Computed values

Task: estimate the DD-r²SCAN result for a Mg-for-Si substitution (Mg(Si)) in 3C-silicon carbide (spin state with total moment 1 μB for defect charge -1 and 0 μB for defect charge -2).
Answer: (-/2-) charge transition level above the VBM 1.42 eV and (-/2-) charge transition level below the CBM 1.18 eV

Q: What does r²SCAN+rVV10//rev-vdW-DF2 give for Si2H6 adsorbed on Ir(211) precovered with 1.6 hfac per nm² (1.82 nm² cell, hfac: hexafluoroacetylacetonate) (remark: the same calculation in rev-vdW-DF2 missed its lab check on clean surfaces; it may split as it lands)?
A: The E_ads (negative if bound) is -0.49 eV.

Task: estimate the RPBE//rev-vdW-DF2 result for the conversion of adsorbed HCOOH to adsorbed HCOO plus adsorbed hydrogen on Rh(211) covered beforehand by 1.7 hfac per nm² (1.78 nm² cell, hfac: hexafluoroacetylacetonate) (remark: the layer has a lower arrangement that the search missed; the search may have missed a lower arrangement of the layer; the clean surface's cell may differ in width).
Answer: change in transition-state energy from the clean surface, with both energies relative to the gas 0.21 eV

Task: estimate the LAK on r²SCAN geometries result for a Zn atom (bonded to 4 O at 1.89 to 2.14 Å) in amorphous In-Ga-Zn oxide (In:Ga:Zn = 5:1:6) (defect-free, quenched sample 6) (remark: such values missed their lab check; a learned potential made the glass).
Answer: ⁶⁷Zn NQCC (C_Q) -27.2 MHz

Q: What does HSE06 on r²SCAN geometries give for an In atom (bonded to 6 O; 3.66 Å from the defect) at an O vacancy holding two H (charge +2; as one H on metal and a hydroxyl; the missing O was bonded to 1 In, 2 Ga and 1 Zn; nearest metals Ga at 1.8 Å, Ga at 2.3 Å, In at 2.4 Å, Zn at 2.8 Å and Ga at 3.4 Å) in amorphous indium gallium zinc oxide with an atomic ratio of In:Ga:Zn = 2:3:1 (remark: such values missed their lab check, which had only other elements; a learned potential made the glass)?
A: The ¹¹⁵In NMR quadrupolar coupling parameter C_Q is -306 MHz.

Q: What does RPBE//rev-vdW-DF2 give for the reaction MoH2Cp2* → MoH2(Cp)* + (Cp)* on Si-terminated Mo5Si3(110) (remark: the saddle has no imaginary mode on a rigid slab; DFT didn't follow the whole path)?
A: The saddle-point energy with respect to the gaseous reactant is 0.38 eV.

Q: What does r2SCAN meta-GGA give for an O atom (bonded to 1 In, 1 Ga and 2 Zn; 3.82 Å from the defect) at interstitial H (charge +1; as a hydroxyl; nearest metals Ga at 2.4 Å, Zn at 2.5 Å, Ga at 3.2 Å, Ga at 3.3 Å and In at 3.4 Å) in amorphous InGaZnO4 quenched at 270 K/ps (remark: such values missed their lab check; a learned potential made the glass)?
A: The ¹⁷O NMR quadrupolar coupling parameter C_Q is 2.44 MHz and the quadrupolar asymmetry parameter ηQ is 0.77.

Task: estimate the r²SCAN+rVV10 result for a lone Cl adatom on an octahedrally coordinated (1T) SnS2 monolayer.
Answer: d(ad–S), shortest, most stable site 2.38 Å, had at the global-minimum site (zero at the clean surface's outermost atom) 2.11 Å, Bader partial charge at the energetically preferred site -0.30 e and Hirshfeld spin moment (absolute value) of the adsorbed atom at its global-minimum adsorption site 0.47 μB